Computed values

α-cristobalite SiO2(101) with 4.9 single silanols per nm², band of the antisymmetric Si-O stretch of O bonded to two Si (one mode per cell) at the reacting site before the step O-SiMe3* + SiH2Cl2 → O-SiH2Cl* + SiMe3Cl (earlier: SiMe3(NMe2) binds at O-H and loses NMe2 as HNMe2), 1.6 nm² cell | r2SCAN+rVV10 | mean length of the stretching bonds: 1.626 Å | Cartesian force constant between the bond's two atoms (along the bond): 25.6 eV/Å²
β-Si3N4(0001) with 6.0 NH2 and 6.0 NH per nm², band of the N-H stretch of hydrogen-bonded NH2 bonded to Si (the higher in wavenumber of 2 such; one mode per cell) at the reacting site after the step N-Hf(NH2)(NMe2)2* + NH3 → N-Hf(NH2)2(NMe2)* + HNMe2 (earlier: Hf(NMe2)4 binds at N-H and loses NMe2 as HNMe2, then NH3 replaces the grafted group's NMe2 with NH2, releasing HNMe2), 1.5 nm² cell | GGA-PBEsol (remark: another conformer than in r2SCAN+rVV10; the product may have lower forms) | mean length of the stretching bonds: 1.024 Å
Si(110) with adsorbed H covering the rest of the surface, band of the Si-H stretch of SiH bonded to three Si (4 modes per cell) beside the reacting site before the step GaCl3(g) → GaCl2* + Cl* (at two bonded surface atoms (bare Si and bare Si)), cell covering 1.3 square nanometres | rev-vdW-DF2 | mean length of the stretching bonds: 1.508 Å
hydroxylated m-HfO$_2$(001) surface at a bridging OH coverage of 7.6 nm⁻², band of the O-H stretch of OH bonded to two Hf (4 modes per cell), cell covering 1.1 square nanometres | rev-vdW-DF2 | mean length of the stretching bonds: 0.971 Å